Calculated properties

Li4PbS4 (No. 121) by r2SCAN+rVV10 → formation energy -0.9 eV per atom
Pd3Tl (No. 221) by r2SCAN+rVV10 → magnetic moment 0.0 μB per atom